{"formula": "vapor-phase ligand metathesis of MoOCl4 with Si2H6 giving MoH(O)Cl3 and SiH3SiH2Cl", "xc": "CCSD(T)//ωB97X-D3(BJ)", "remark": "not checked against measurements", "reaction enthalpy at 298 K [kJ/mol]": -35.1}
{"formula": "a-InGaZnO (In:Ga:Zn = 4:2:3)", "case": "O atom (neighbours In at 2.10 Å (which has 5 O), In at 2.18 Å (5 O), In at 2.18 Å (5 O), In at 2.52 Å (6 O); 2.43 Å from the defect) at an O vacancy holding two H (charge 0; as two H on metals; the missing O was bonded to 3 In; nearest metals In at 1.9 Å, In at 2.2 Å, In at 2.3 Å, Zn at 2.9 Å and Zn at 3.2 Å)", "xc": "LAK on r2SCAN geometries", "remark": "such values missed their lab check; a learned potential made the glass", "quadrupole coupling C_Q of ¹⁷O [MHz]": 2.14, "field-gradient asymmetry η": 0.70}
{"formula": "a-Ga-Zn-O (cation ratio Ga:Zn = 1:5)", "case": "O atom (bonded to 1 Ga and 3 Zn; to 1 Ga and 2 Zn without the defect; 3.92 Å from the defect) at an O vacancy holding two H (charge +2; as one H on metal and a hydroxyl; the missing O was bonded to 4 Zn; nearest metals Zn at 2.1 Å, Zn at 2.2 Å, Zn at 2.3 Å, Zn at 2.8 Å and Zn at 3.7 Å)", "xc": "DFT-r2SCAN", "remark": "not checked against measurements; a learned potential made the glass; without the cell's charged background, about 0.2 eV higher per unit of positive charge; with the core hole its sign may differ", "initial-state O 1s binding-energy shift (relative to its element's mean in the defect-free film) [eV]": 0.07, "initial-state O 1s binding-energy shift (relative to the same atom without the defect) [eV]": 0.52}
{"formula": "molybdenum", "sg": "Im-3m", "case": "freestanding 3.94 nm (100) film, conduction along [001] at 300 K, 25 atomic planes thick", "xc": "RPBE on rescaled r2SCAN geometries", "remark": "not checked against measurements", "ballistic conductance per width (Fermi level shifted by -0.2 eV) [G₀/nm]": 40.3, "ballistic conductance per width (Fermi level shifted by -0.1 eV) [G₀/nm]": 43.7, "ballistic conductance per width (Fermi level shifted by +0.1 eV) [G₀/nm]": 41.7, "ballistic conductance per width (Fermi level shifted by +0.2 eV) [G₀/nm]": 45.4}
{"formula": "platinum silicide", "sg": "Pnma", "case": "freestanding 0.84 nm (100) film, 12 atomic layers thick, Si surface and Pt subsurface layers on each side, 0.96 Å apart before relaxation", "xc": "PBEsol + non-self-consistent spin-orbit coupling on rescaled r2SCAN geometries", "density of states at the Fermi level [states/(eV atom)]": 0.283}
{"formula": "perovskite phase of CaTiO3", "case": "(110)-oriented film under -2% biaxial strain, Pnma phase", "xc": "HSE06 on r2SCAN+rVV10 geometries", "remark": "not checked against measurements", "theoretical band gap [eV]": 4.01}
{"formula": "lone nickel adatom on suspended monolayer 1H-MoSe2 with one Mo vacancy and its entire first Se coordination shell of six atoms also vacant", "xc": "rev-vdW-DF2 on r2SCAN+rVV10 geometries", "remark": "the same calculation in r2SCAN+rVV10 missed its lab check; includes a lasting relaxation of the sheet; the empty opening is metastable", "binding energy (at its deepest site, against the free atom, positive if bound) [eV]": 5.78, "energy relative to an adatom on the pristine sheet (at its deepest site) [eV]": -2.78}
{"formula": "bixbyite indium oxide", "sg": "Ia-3", "case": "Mo substitutional on In, minimum-energy configuration at every charge state", "xc": "DFT-r2SCAN", "remark": "the supercell may bias an open shell's anisotropy; not checked against measurements", "lowest principal value of the elastic dipole (positive if it expands the crystal) (charge +2, Fermi level at the valence band top) [eV]": -3.1, "middle principal value of the elastic dipole (positive if it expands the crystal) (charge +2, Fermi level at the valence band top) [eV]": -2.8, "highest principal value of the elastic dipole (positive if it expands the crystal) (charge +2, Fermi level at the valence band top) [eV]": -0.1}
{"formula": "cobalt monosilicide", "sg": "P213", "case": "F bound to the Si vacancy, 6 Co and 3 Si around the F atom, energy to form the vacancy counted, F2 gas as the F source, removed Si placed in a pure Si reservoir", "xc": "PBEsol on rescaled r2SCAN geometries", "remark": "not checked against measurements", "solution energy (without zero-point energy) [eV]": 2.54, "solution energy (with zero-point energy from r2SCAN) [eV]": 2.55}
{"formula": "reaction Rh(C2H4)2(Cp)* → Rh(C2H4)(Cp)* + C2H4* on Rh(111) precovered with 1.3 (Cp) per nm²", "case": "surface cell area 1.57 nm²", "xc": "rev-vdW-DF2", "Rh-C distance in the transition state (breaking bond) [Å]": 3.37, "magnitude of the transition state's imaginary frequency (rigid slab) [cm-1]": 32, "net Bader charge on the adsorbate in the transition state [e]": -0.12, "zero-point correction to the forward barrier [eV]": -0.08}
{"formula": "H2O impurity (one molecule, intact or as two OH) in amorphous 3:1:1 In-Ga-Zn oxide", "case": "Fermi level at the conduction band minimum, against water vapour", "xc": "HISS", "remark": "a learned potential made the glass; not checked against measurements, and a related check on crystals missed; without dispersion", "standard deviation over sites beside voids of the formation energy (charge 0, as two hydroxyls) [eV]": 0.29, "standard deviation over sites beside voids of the formation energy (charge 0, as a whole molecule) [eV]": 0.29}
{"formula": "half-Heusler MgCuSn", "xc": "DFT-PBEsol", "lattice constant a [Å]": 6.1541, "expt.": "a = 6.262 Å (MgAgAs type)"}
{"formula": "gaseous ScCl3", "case": "N2 bath gas at 100 Pa, reactant at 10 Pa", "xc": "unimolecular rate theory on ωB97M-V//PBE0-D3(BJ)", "remark": "this method missed its lab check on main-group rates; the vapour is mostly oligomers, which may decompose faster; faster routes may be missing", "log10 of an upper bound on the total one-step unimolecular decomposition rate by way of monomers in s⁻¹ (100 °C)": -61.2, "log10 of an upper bound on the total one-step unimolecular decomposition rate by way of monomers in s⁻¹ (200 °C)": -44.1, "log10 of an upper bound on the total one-step unimolecular decomposition rate by way of monomers in s⁻¹ (300 °C)": -33.1, "log10 of an upper bound on the total one-step unimolecular decomposition rate by way of monomers in s⁻¹ (400 °C)": -25.4}
{"formula": "one Ru atom on free-standing monolayer h-BN with a 21.8° tilt boundary of pentagons and heptagons, with B-B bonds", "case": "where it lands from above, in a periodic sheet of 96 atoms", "xc": "r2SCAN+rVV10", "remark": "the cell has a second, opposite boundary", "highest filled level relative to the vacuum (on the atom's side) [eV]": -4.50, "lowest empty level relative to the vacuum (on the atom's side) [eV]": -2.82}
{"formula": "O-site vacancy at the (010)-plane 180° domain wall in Pca2₁ orthorhombic HfO2", "case": "locally Pbca wall with tetragonal-mode reversal but no polar-layer shift, moving with O going through the metal plane, one q = 0 defect per 106 Å² of wall, located at (0.25, 0.75, 0.25) in the non-polar parent cell, 3-fold O site", "xc": "PBEsol on r2SCAN+rVV10 geometries", "remark": "not checked against measurements", "barrier for the wall to step through the defect (easier direction) [eV]": 1.250, "barrier for the wall to step through the defect (harder direction) [eV]": 1.308, "highest overall climb for the wall to pass the defect (easier direction) [eV]": 1.522, "highest overall climb for the wall to pass the defect (harder direction) [eV]": 1.535, "barrier for the same area of wall without the defect [eV]": 1.488}
{"formula": "V_O + 2 H near the a-HfO2/a-InGaZn4O7 interface", "case": "depth in a-InGaZn4O7 = 0.9 Å, relative to interface 2", "xc": "TASK", "remark": "one site in one model; shallow levels aren't counted; the passivant doesn't stay bonded at the defect; a nearby site is lower; a lower state of another sort isn't counted; includes a wider rearrangement of the stack", "stable charge with the Fermi level at the VBM of amorphous InGaZn4O7 [e]": 4, "stable charge with the Fermi level at the CBM of amorphous InGaZn4O7 [e]": 2}